Simulation summary

NbFe₅Al₄ in #123
functional: DFT-r2SCAN
maximum local spin magnetic moment μ_spin within a sphere: 2.19 μB